DFT results

tetragonal YC2 | DFT-PBEsol | magnetic moment 0.00 μB per atom
GdNiGe [Pnma] | DFT-r2SCAN | magnetic moment 0.00 μB per atom
Fe2Pt [I4/mmm] | DFT-r2SCAN | magnetic moment 0.00 μB per atom
ScNiP [Pnma] | DFT-PBEsol | magnetic moment 0.00 μB per atom
RuPd15B8 [Cm] | DFT-r2SCAN | magnetic moment 0.00 μB per atom
Be35PdO36 [Cm] | DFT-r2SCAN | magnetic moment 0.00 μB per atom
Cs3Ir2O8 [R-3m] | DFT-r2SCAN (remark: the magnetic order is undecided) | magnetic moment 0.23 μB per atom
Hf7TiO16 [P-1] | DFT-r2SCAN | magnetic moment 0.00 μB per atom
wurtzite MgTe [P63mc] | DFT-HSE06 | magnetic moment 0.00 μB per atom
Mg5VO6 [C2/m] | r²SCAN+U | magnetic moment 0.00 μB per atom
NaSrBO3 [P2_1/c] | DFT-r2SCAN | magnetic moment 0.00 μB per atom
RbCeTe2 [R-3m] | r²SCAN+rVV10 | magnetic moment 0.00 μB per atom
Mn3Zn11 [Cmmm] | DFT-r2SCAN | magnetic moment 0.00 μB per atom
RbYMnWO6 [P2_1] | r²SCAN+U+rVV10 | magnetic moment 0.00 μB per atom
Fe8Co2Ge [C2/m] | DFT-r2SCAN | magnetic moment 2.21 μB per atom
Ba4HfTi3O12 [I4mm] | DFT-r2SCAN | magnetic moment 0.00 μB per atom